DFT results

formula  space group  system  theory  remark  result
Co2NiAl4  R3m  (11-20) surface, 5.4 Å film  DFT (PBEsol)  -  electron work function 4.30 eV
tetragonal FePt2 (0 0 1) surface  I41/amd  23.0 Å film  hybrid DFT (HSE06)  doubtful: the cells may be in different spin or electronic states, so their differences needn't come from the stated change  total magnetic moment per atom 1.41 μ_B/atom
hexagonal potassium bismuthide (0001) surface  P63/mmc  16.3 Å film  DFT (PBEsol)  -  surface energy 0.19 J/m²
Zr2TeSe3  Cm  -  DFT (PBEsol)  -  volume 21.9 A^3/atom
tetragonal RuIr3  I4/mmm  Co atom occupying an Ir lattice site (Co_Ir) (site 2 of 2), 1 in 24  r2SCAN+rVV10  -  N(E) within ~0.4 eV of E_F 0.845 states/eV per atom; spin polarization near E_F -1.84 %; net spin magnetization integrated over the cell 2.264 μ_B; maximum local spin moment 1.893 μ_B
orthorhombic Ba3PbO4  Amm2  -  rev-vdW-DF2  -  ΔE_f -2.43 eV per atom
tetragonal Y4ScSb5 (1 0 0) surface  I4/m  19.1 Å film  DFT (r2SCAN)  doubtful  electron work function 4.18 eV
V3CrAl2C2  P3m1  (11-20) surface, 4.3 Å film  hybrid DFT (HSE06)  -  computed band gap 0.00 eV
hexagonal Fe5Si3  P63/mcm  Li atom occupying a Fe lattice site (Li_Fe) (8-fold site), 5% Li  DFT (r2SCAN)  -  N(E) within ~0.4 eV of E_F 0.648 states/eV per atom; spin polarization near E_F -54.40 %; net spin magnetization integrated over the cell 32.52 μ_B; maximum local spin moment 2.142 μ_B
tetragonal La2Au4GaGe3  P-4m2  Si atom occupying a Ga lattice site (Si_Ga), 1 in 4  hybrid DFT (HSE06)  -  ΔE_sub 0.53 eV
La2RhSe  R-3m  (11-20) surface, 6.2 Å film  r2SCAN+SOC  doubtful: it includes the strain energy of another functional's geometry  surface energy 1.06 J/m²
tetragonal TaPt2 (1 1 0) surface  I4/mmm  11.9 Å film  r2SCAN+SOC  -  N(E) within ~0.2 eV of E_F 0.476 states/eV per atom
tetragonal BaMg2PtSi  I4mm  neutral Si self-interstitial (Si_i), 25-atom cell, from the pure elements  MACE-MPA-0 (machine-learned potential)  -  defect formation enthalpy ΔH_f 1.03 eV
tetragonal Cr2FeRhN  P4/mmm  neutral Cr vacancy (V_Cr), 30-atom cell, from the pure elements  DFT (r2SCAN)  doubtful  defect formation enthalpy ΔH_f 1.29 eV
orthorhombic Sc4PdGa3  Pmm2  neutral C interstitial (C_i), 32-atom cell, from the pure elements  DFT (PBEsol)  -  defect formation enthalpy ΔH_f -0.13 eV
orthorhombic NiCu5 (0 1 0) surface  Amm2  3.8 Å film  r2SCAN+rVV10  doubtful: it includes the strain energy of another functional's geometry  surface energy 2.19 J/m²
Ti4MoAl3  Cm  neutral Ti-on-Al antisite (next to 3 Al, 2 Mo and 7 Ti), 32-atom cell, from the pure elements  DFT (PBEsol)  -  defect formation enthalpy ΔH_f 0.70 eV
rhombohedral HfGe4SiN8  R3m  neutral Ge vacancy (V_Ge) (6-fold site), 28-atom cell, from the pure elements  DFT (r2SCAN)  doubtful: it includes the strain energy of another functional's geometry  defect formation enthalpy ΔH_f 6.43 eV
rhombohedral ZrMnZnCu3  R3m  -  PET-OMat-S (machine-learned potential)  -  volume 14.2 A^3/atom
monoclinic V5Pd7  C2/m  -  PET-OMat-S (machine-learned potential)  -  ΔE_f -0.22 eV per atom
hexagonal Sc3Ga (0001) surface  P63/mmc  9.8 Å film  hybrid DFT (HSE06)  -  N(E) within ~0.2 eV of E_F 0.957 states/eV per atom
monoclinic Au3Ag2Zn2 (0 0 1) surface  C2/m  18.9 Å film  HISS  doubtful: it includes the strain energy of another functional's geometry  surface energy 1.26 J/m²
tetragonal MgVO2  I41/amd  Ca atom occupying a Mg lattice site (Ca_Mg), 1 in 8  hybrid DFT (HSE06)  -  computed largest gap near E_F 2.439 eV; computed energy gap between occupied and unoccupied states 2.439 eV; net spin magnetization integrated over the cell 0.000 μ_B; maximum local spin moment 2.588 μ_B
orthorhombic Hf2InB2  Cmmm  -  hybrid DFT (HSE06)  -  N(E) within ~0.2 eV of E_F 0.253 states/eV per atom
ZnTiSiO5  Cc  Sb substituting for Si, 1 in 4  DFT (PBEsol)  -  ΔE_sub 6.34 eV
gamma-TaNO  -  Ir atom occupying a Ta lattice site (Ir_Ta) (next to 3 N and 3 O), 1 in 12  hybrid DFT (HSE06)  -  ΔE_sub 8.01 eV
NaFeSe2O8  C2/m  Cl substituting for O (site 3 of 3), 1 in 24  hybrid DFT (HSE06)  -  computed largest gap near E_F 1.685 eV; computed energy gap between occupied and unoccupied states 0.435 eV; net spin magnetization integrated over the cell 14 μ_B; maximum local spin moment 4.182 μ_B
MgInBr3  Pnma  (001) surface, 22.7 Å film  DFT-LDA  doubtful: it includes the strain energy of another functional's geometry  surface energy 0.16 J/m²
orthorhombic SrCa2Te3 (0 0 1) surface  Immm  20.4 Å film  DFT (r2SCAN)  -  ionisation energy 4.59 eV
BaSrHgSn  F-43m  neutral Hg vacancy, 32-atom cell  hybrid DFT (HSE06)  -  computed largest gap near E_F 0.543 eV; computed energy gap between occupied and unoccupied states 0.543 eV
Hf3O  P6322  F substituting for O, 1 in 6  DFT (r2SCAN)  -  a 5.595 Å; c lattice constant 5.102 Å; mean distance between the dopant and its 6 nearest neighbours 2.331 Å; relative change in mean atomic volume 0.936 %
monoclinic In2Cu2Sn (0 0 1) surface  C2/c  5.7 Å film  hybrid DFT (HSE06)  -  electron work function 4.33 eV